Ti6CP5 (P2/m, no. 10) by SCAN (remark: doubtful: the average over energy may be far from the value at the Fermi level itself, and can even change the other way) -> N(E) within ~0.4 eV of E_F 0.538 states/eV per atom
rock-salt TaC (Fm-3m) by DFT (PBEsol) -> ΔE_f -0.69 eV per atom; vs expt.: formation enthalpy -34.2 kcal/mol (NaCl type, 298 K)
MoS2, freestanding sheet, lattice parameters set to MoSe2 values by revPBE -> ionisation energy 5.59 eV
HfVS4 (P-6m2), -0.8% biaxial strain in the (0001) plane by DFT-LDA -> N(E) within ~0.2 eV of E_F 0.405 states/eV per atom, near-E_F spin polarization -46.61 %, maximum spin magnetic moment on a single atom 0.644 Bohr magnetons
Hg3AsSe4I, freestanding sheet, in-plane strain: +2%, biaxial by SevenNet-l3i5 (machine-learned potential) -> strain energy E_s 3.112 meV per atom, average in-plane stress (tensile positive) 0.415 N/m
EuSrVO4 (I4mm, no. 107) by DFT (PBEsol) -> total magnetic moment per atom 1.11 Bohr magnetons per atom
Mn2CoPdSb2 (R3m, no. 160) by PET-OMat-S (machine-learned potential) -> V/N 18.2 Å³/atom
NaSi2N3 (Cmc21, no. 36), -0.8% [010] uniaxial strain by HSE06 hybrid DFT -> calculated direct gap E_g,dir 5.846 eV